L12 Ir$_{3}$Ti by MS-PBEl → average DOS within approximately ±0.4 eV of the Fermi level 0.706 states/eV per atom
famatinite Cu$_{3}$SbS$_{4}$ in #121, Bi$_{\mathrm{S}}$, substitution level 1/16 by LDA → average DOS within approximately ±0.4 eV of the Fermi level 0.358 states/eV per atom
WTiP$_{2}$ in #164, Ti$_{\mathrm{W}}$ (q = 0), cell size N$_{atoms}$ = 36 by PBEsol → average DOS within approximately ±0.4 eV of the Fermi level 0.477 states/eV per atom
Au$_{4}$Y$_{3}$LaGe$_{4}$ in #12 by HSE06 → average DOS within approximately ±0.4 eV of the Fermi level 0.302 states/eV per atom
HfNi2Si3 in C2/m, neutral C interstitial, 48-atom cell by r2SCAN+rVV10 → average DOS within approximately ±0.4 eV of the Fermi level 0.320 states/eV per atom
Sc$_{3}$Sb$_{2}$S in #164, Sb$_{\mathrm{Sc}}$ (q = 0) (next to 6 Sb), cell size N$_{atoms}$ = 24 by mBEEF → average DOS within approximately ±0.4 eV of the Fermi level 0.333 states/eV per atom
Al$_{3}$NiPtCoZr$_{3}$ in #143, Al$_{\mathrm{Zr}}$ (q = 0), cell size N$_{atoms}$ = 27 by r2SCAN+rVV10 → average DOS within approximately ±0.4 eV of the Fermi level 0.460 states/eV per atom
SrAgIn2 in Cmcm, neutral Ag vacancy, 32-atom cell by LDA → average DOS within approximately ±0.4 eV of the Fermi level 0.431 states/eV per atom